ZnGeF4 (C2/c) | r²SCAN+rVV10 | nearest neighbours (Zn–F) 1.90 Å | nearest neighbours (Ge–F) 1.97 Å
La3AgIn12 (P4/mmm) | r²SCAN | mean Bader charge (La) 1.24 e | mean Bader charge (Ag) -0.27 e | mean Bader charge (In) -0.29 e
SrCoNiGe2 (I-4m2) | r²SCAN | electrons per atom (filled shells, Co 3d) 7.9 | band centre from the Fermi level (filled shells, Co 3d) -2.17 eV | electrons per atom (filled shells, Ni 3d) 8.9 | band centre from the Fermi level (filled shells, Ni 3d) -2.10 eV | electrons per atom (filled shells, Ge 4s) 1.6 | band centre from the Fermi level (filled shells, Ge 4s) -8.91 eV
Ca2SnBiN (P4/mmm) | r²SCAN | states at the Fermi level per eV per atom of its element (Ca 3d) 0.086 | states at the Fermi level per eV per atom of its element (Sn 5s) 0.066 | states at the Fermi level per eV per atom of its element (Sn 5p) 0.36 | states at the Fermi level per eV per atom of its element (Bi 6s) 0.035 | states at the Fermi level per eV per atom of its element (Bi 6p) 0.088 | states at the Fermi level per eV per atom of its element (N 2p) 0.21
BaCu9Sn4 (I4/mcm) | r²SCAN | states at Fermi level with spin-orbit coupling 0.18 per eV per atom
SrYZn2 (P4/mmm) | r²SCAN | permittivity at 633 nm (ε1) -0.93 | permittivity at 633 nm (ε2) 14
K3Ho2TmSe6 (C2/m) | r²SCAN+rVV10 (remark: 4f levels left out) | computed least direct gap 2.80 eV
Sr7Pd2Ag2 (Imm2) | r²SCAN | field gradient Vzz (Pd) 3.87 ×10²¹ V/m² | field gradient's asymmetry (Pd) 0.76 | quadrupole coupling size (Pd) 61.8 MHz | highest NQR line (Pd) 17.0 MHz
Co8In (I4/mmm) | r²SCAN | electrons per atom (filled shells, Co 3d) 7.8 | band centre from the Fermi level (filled shells, Co 3d) -2.77 eV | electrons per atom (filled shells, In 5s) 1.3 | band centre from the Fermi level (filled shells, In 5s) -7.12 eV | electrons per atom (filled shells, In 5p) 2.8 | band centre from the Fermi level (filled shells, In 5p) -4.16 eV
BaCu2GeSe4 (I222) | r²SCAN+rVV10 | electron effective mass 0.38 m_e
NdMg5Ni (Cmcm) | r²SCAN | bulk modulus 49 GPa
CdPdF6 (R-3) | r²SCAN | hole mass (in the ab plane) 4.7 m_e | hole mass (along c) 3.1 m_e
1T-platinum disulfide | r²SCAN+rVV10 | shear modulus 35.3 GPa | Young's modulus 85.6 GPa | Poisson ratio 0.21 | density 7.68 g/cm³ | hydrostatic bulk modulus 23.3 GPa | universal anisotropy index 7.2 [experimental value: density 7.85 g/cm³ (300 K)]
Y5Ni2Te2 (Cmcm) | r²SCAN+rVV10 | volume 25 Å³/atom
AlSn4Sb5 (R3m) | r²SCAN+rVV10 | electron density of states mass 1.0 m_e | effective density of conduction states at 300 K 2.6e+19 per cm³ | distance to the next conduction band 0.19 eV | hole mass 0.34 m_e | hole density of states mass 1.3 m_e | effective density of valence states at 300 K 3.9e+19 per cm³
Te7O6F30 (P-1) | r²SCAN+rVV10 | mean Bader charge (Te) 3.78 e | mean Bader charge (O) -1.18 e | mean Bader charge (F) -0.65 e